DFT results

At the r2SCAN meta-GGA level, the (11-20) surface of Sc4PtNi3 (space group R-3m) (6.7 Å film) shows a specific surface energy of 1.44 J/m².

At the SevenNet-0 (machine-learned potential) level, the (001) surface of wolframite-type NiMoO4 (space group P2/c) (7.3 Å film) (remark: not the ground state) shows a specific surface energy of 0.84 J/m².

At the HSE06 hybrid DFT level, the (110) facet of PtAg$_{3}$Zn$_{4}$ (space group P4/mmm, #123) (4.1 Å slab) (remark: doubtful: it includes the strain energy of another functional's geometry) shows a specific surface energy of 1.00 J/m².

According to HSE06 hybrid DFT, the (010) facet of Y$_{2}$Ni$_{2}$Sn (space group Immm, #71) (5.6 Å slab) (remark: doubtful: it includes the strain energy of another functional's geometry) has a specific surface energy of 1.25 J/m².

According to rMS-RPBEl, the (11-20) facet of BaPd$_{2}$Ge (space group R-3m, #166) (6.5 Å slab) (remark: doubtful: it includes the strain energy of another functional's geometry) has a specific surface energy of 0.78 J/m².

According to HSE06 hybrid DFT, the (010) facet of Ba$_{2}$SrIn$_{2}$As$_{4}$ (space group C2/m, #12) (6.5 Å slab) (remark: doubtful: it includes the strain energy of another functional's geometry) has a specific surface energy of 0.62 J/m².

According to DFT (PBEsol), the (110) facet of K$_{2}$PuCl$_{6}$ (space group C2/m, #12) (11.7 Å slab) (remark: doubtful: the cells may differ in a second way, such as a distortion that only some of them made, so their differences needn't come from the stated change) has a specific surface energy of 0.03 J/m².

According to DFT (PBEsol), the (100) surface of BaCaLa (space group P4/nmm) (5.9 Å film) has a specific surface energy of 0.60 J/m².